When La3Au4Sn2 (C2/m, monoclinic) is calculated with r²SCAN, the n(La 5d) per atom summed over filled states is 2.1, the occupied La 5d band center relative to the Fermi level is -2.58 eV, the n(La 4f) per atom summed over filled states is 0.2, the occupied La 4f band center relative to the Fermi level is -1.84 eV, the n(Au 5d) per atom summed over filled states is 9.6 and the occupied Au 5d band center relative to the Fermi level is -4.74 eV.
When LiPdPtGa (I-4m2) is calculated with r²SCAN, the reflectance (λ = 450 nm) is 54 %, the reflectance (λ = 550 nm) is 61 %, the reflectance (λ = 633 nm) is 66 % and the reflectance (λ = 650 nm) is 66 %.
When Ag13In2 (P-1) is calculated with r²SCAN, the plasma energy ħω_p is 7.02 eV, the root-mean-square Fermi velocity is 11.4 ×10⁵ m/s, the product of resistivity and mean free path is 11.9 ×10⁻¹⁶ Ω m², the ωp,min is 6.76 eV, the maximum plasma frequency is 7.39 eV and the resistivity scaling figure of merit ρλ for the best axis is 10.7 ×10⁻¹⁶ Ω m².
When CsTlTeSe3 (Cmcm, orthorhombic) is calculated with r2SCAN+rVV10, the principal component of the electric field gradient at the cesium site is -5.40 ×10²¹ V/m², the EFG asymmetry parameter η at the Cs site is 0.05, the size of the Cs NMR quadrupolar coupling CQ is 0.447 MHz, the maximum cesium nuclear quadrupole resonance (NQR) frequency is 0.096 MHz, the principal component of the electric field gradient at the thallium site is -21.0 ×10²¹ V/m² and the EFG asymmetry parameter η at the Tl site is 0.36.
When SrLa2Mn6Ge6 (I4/mmm, tetragonal) is calculated with r²SCAN, the d(log moment)/d(log volume) is 0.50 and the incompressibility K is 71.6 GPa.
We ran r2SCAN+rVV10 on Y3Sc2Sb3 (P63/mcm, hexagonal) and found that its magnetization is 0.089 T and its electron spin polarisation at εF is -1 %.
We ran r²SCAN on TiPtAl (P-62c, hexagonal) and found that its small-sphere absorption in water over the 400–700 nm range is 14 μm²/μm³ and its small-sphere absorption in water over the 700–1350 nm range is 3.2 μm²/μm³.
We ran r²SCAN on BaYb2Si3O10 (P21/m, monoclinic) and found that its average Bader charge of Ba is 1.67 e, its average Bader charge of Yb is 2.23 e, its average Bader charge of Si is 3.32 e and its average Bader charge of O is -1.61 e.
When Ag5(AsO4)Se (P4/nmm, tetragonal) is calculated with r²SCAN, the shortest As–O distance is 1.70 Å, the shortest Ag–O distance is 2.36 Å and the shortest Ag–Se distance is 2.57 Å.
When stibnite (Sb2S3) is calculated with r2SCAN+rVV10 shifted to the HSE06 gap, the static refractive index n(0) is 3.37, the high-frequency dielectric constant is 11.4, the refractive index at a wavelength of 589 nm is 4.17, the long-wavelength Δn is 0.553, the birefringence at a wavelength of 589 nm is 0.979 and the energy at which direct absorption first reaches 1 per micrometre is 1.98 eV. When it is measured, the refractive index is 4.49 (stibnite, single crystal, at 589 nm, smaller of two measured principal indices), the electronic permittivity is 9.5 (along c, 320 K, infrared reflectance) and the size of the birefringence is 0.61 (stibnite, single crystal, at 610 nm, difference of two measured principal indices).
When BaRh4As2 (P42/mnm) is calculated with r²SCAN, the n(Ba 5p) per atom summed over filled states is 5.9, the occupied Ba 5p band center relative to the Fermi level is -12.92 eV, the n(Rh 4d) per atom summed over filled states is 8.3, the occupied Rh 4d band center relative to the Fermi level is -2.53 eV, the n(As 4s) per atom summed over filled states is 1.6 and the occupied As 4s band center relative to the Fermi level is -11.89 eV.
We ran r²SCAN on LaCuAuSn2 (P4/nmm, tetragonal) and found that its g(EF) is 0.37 per eV per atom.
When NbS2 (P-6m2) is calculated with r2SCAN+rVV10, the enthalpy of formation is -1.22 eV atom⁻¹. As measured, NbS2 (phase not stated) has a formation enthalpy of -356 kJ/mol, or -1.23 eV/atom (298.15 K).
We ran r²SCAN on ScAu8Ga2 (P-1, triclinic) and found that its shortest Au–Ga distance is 2.64 Å and its shortest Sc–Au distance is 2.90 Å.
We ran r²SCAN on La4Ge2Bi (I-42d, tetragonal) (remark: metallic, and in good metals electrons carry most of the heat) and found that its ratio of bulk to shear moduli (K/G) is 1.85, its longitudinal sound velocity is 3.48 km/s, its shear sound velocity is 1.95 km/s, its mean sound velocity vm is 2.17 km/s, its Debye temperature is 205 K and its glass limit of κ_lat is 0.41 W/m-K.
We ran r²SCAN on BaTiO3 (C2/c, monoclinic) and found that its average QTAIM atomic volume of Ba is 24.8 Å^3, its average QTAIM atomic volume of Ti is 8.7 Å^3 and its average QTAIM atomic volume of O is 18.5 Å^3.